{"formula": "A15 SnV₃", "sg": "Pm3̄n", "case": "-1% biaxial strain in the (111) plane", "xc": "r2SCAN+SOC", "energy relative to the unstrained cell [meV/atom]": 1.091, "mean in-plane stress, positive in tension [GPa]": -0.954}
{"formula": "rhombohedral Al₂Ga₅P₄Sb₃", "sg": "R3m", "case": "-1.2% biaxial strain in the (10-10) plane", "xc": "PBEsol", "energy relative to the unstrained cell [meV/atom]": 3.118, "mean in-plane stress, positive in tension [GPa]": -1.617}
{"formula": "orthorhombic Ga₃Al₃Mn₂", "sg": "C222", "case": "+1.2% biaxial strain in the (001) plane", "xc": "HSE06", "remark": "doubtful", "energy relative to the unstrained cell [meV/atom]": 1.966, "mean in-plane stress, positive in tension [GPa]": 1.535}
{"formula": "tetragonal MgBa₂F₆", "sg": "I4/mmm", "case": "+1.5% shear strain between [001] and [100]", "xc": "PET-OMat-S+D3(BJ) (machine-learned potential)", "energy relative to the unstrained cell [meV/atom]": 0.373, "shear stress [GPa]": 0.526}
{"formula": "SnGe7C2", "sg": "I-4m2", "case": "-0.75% uniaxial strain along [100]", "xc": "r2SCAN", "energy relative to the unstrained cell [meV/atom]": 0.323, "uniaxial stress, positive in tension [GPa]": -0.827}
{"formula": "CuAl2-type Sn₂Fe", "case": "-2.4% biaxial strain in the (001) plane, other dimensions held", "xc": "PET-OMat-S (machine-learned potential)", "energy relative to the unstrained cell [meV/atom]": 14.86, "mean in-plane stress, positive in tension [GPa]": -5.688}
{"formula": "monoclinic C₈H₆S₂", "sg": "P2₁/c", "case": "+2.4% shear strain between [001] and [010]", "xc": "r2SCAN+D3(BJ)", "energy relative to the unstrained cell [meV/atom]": 0.132, "shear stress [GPa]": 0.155}
{"formula": "monoclinic ZrPbO₃", "sg": "P2₁/m", "case": "-2.4% uniaxial strain along [010]", "xc": "PBEsol", "energy relative to the unstrained cell [meV/atom]": 4.101, "uniaxial stress, positive in tension [GPa]": -3.875}